L21 Co2MnSi, j: 0.6, double counting: fixed, bands: r2scan, kelvin: 600
functional: r²SCAN+DMFT at 600 K with J = 0.6 eV and a fixed double counting, paramagnetic, with an assumed rate for phonons
DMFT resistivity in the paramagnetic state at 600 K: 168 μΩ cm
paramagnetic DMFT Seebeck coefficient at 600 K: -23 μV K⁻¹

CuAl2-type iron distannide, double counting: fixed, kelvin: 600
functional: r²SCAN+DMFT at 600 K with a fixed double counting, paramagnetic, with an assumed rate for phonons
DMFT resistivity in the paramagnetic state at 600 K: 137 μΩ cm

Mn3SnH [Pm-3m], j: 0.55, double counting: fixed, bands: r2scan, kelvin: 600
functional: r²SCAN+DMFT at 600 K with J = 0.55 eV and a fixed double counting, paramagnetic, with an assumed rate for phonons
DMFT resistivity in the paramagnetic state at 600 K: 203 μΩ cm
paramagnetic DMFT Seebeck coefficient at 600 K: -2 μV K⁻¹

MnPt7 [Fm-3m]
functional: r²SCAN+DMFT at 600 K with a fixed double counting, paramagnetic, with an assumed rate for phonons
remark: with mostly assumed scattering
DMFT resistivity in the paramagnetic state at 600 K: 15 μΩ cm

Bi5Ru2O12 [C2/m], j: 0.9, double counting: following, bands: r2scan, kelvin: 600
functional: r²SCAN+DMFT at 600 K with J = 0.9 eV, paramagnetic, with an assumed rate for phonons
DMFT resistivity in the paramagnetic state at 600 K: 6858 μΩ cm

MgCoZn [Imma], j: 1.5, double counting: fixed, bands: r2scan, kelvin: 600
functional: r²SCAN+DMFT at 600 K with J = 1.5 eV and a fixed double counting, paramagnetic, with an assumed rate for phonons
DMFT resistivity in the paramagnetic state at 600 K: 70 μΩ cm

CoOs [Pmma], double counting: fixed, bands: pbesol, kelvin: 600
functional: PBEsol+DMFT at 600 K with a fixed double counting, paramagnetic, with an assumed rate for phonons
remark: with mostly assumed scattering
DMFT resistivity in the paramagnetic state at 600 K: 28 μΩ cm
paramagnetic DMFT Seebeck coefficient at 600 K: -2 μV K⁻¹

MnRuGe [C2/m], j: 0.9, double counting: fixed, bands: r2scan, kelvin: 600
functional: r²SCAN+DMFT at 600 K with J = 0.9 eV and a fixed double counting, paramagnetic, with an assumed rate for phonons
DMFT resistivity in the paramagnetic state at 600 K: 145 μΩ cm
paramagnetic DMFT Seebeck coefficient at 600 K: 4 μV K⁻¹

ScFe2Si2 [Pbcm], j: 0.4, double counting: fixed, bands: r2scan, kelvin: 600
functional: r²SCAN+DMFT at 600 K with J = 0.4 eV and a fixed double counting, paramagnetic, with an assumed rate for phonons
DMFT resistivity in the paramagnetic state at 600 K: 486 μΩ cm

Fe2Co3Al [P-3m1], j: 0.6, double counting: fixed, bands: r2scan, kelvin: 600
functional: r²SCAN+DMFT at 600 K with J = 0.6 eV and a fixed double counting, paramagnetic, with an assumed rate for phonons
DMFT resistivity in the paramagnetic state at 600 K: 124 μΩ cm
paramagnetic DMFT Seebeck coefficient at 600 K: -13 μV K⁻¹

Fe2IrGa [F-43m], j: 1.1, double counting: fixed, bands: r2scan, kelvin: 600
functional: r²SCAN+DMFT at 600 K with J = 1.1 eV and a fixed double counting, paramagnetic, with an assumed rate for phonons
DMFT resistivity in the paramagnetic state at 600 K: 162 μΩ cm
paramagnetic DMFT Seebeck coefficient at 600 K: 2 μV K⁻¹

MnOs [Pmma], j: 1.1, double counting: fixed, bands: r2scan, kelvin: 600
functional: r²SCAN+DMFT at 600 K with J = 1.1 eV and a fixed double counting, paramagnetic, with an assumed rate for phonons
DMFT resistivity in the paramagnetic state at 600 K: 87 μΩ cm
paramagnetic DMFT Seebeck coefficient at 600 K: 1 μV K⁻¹

Fe3Co3Si2 [R3m], j: 0.4, double counting: fixed, bands: r2scan, kelvin: 600
functional: r²SCAN+DMFT at 600 K with J = 0.4 eV and a fixed double counting, paramagnetic, with an assumed rate for phonons
DMFT resistivity in the paramagnetic state at 600 K: 108 μΩ cm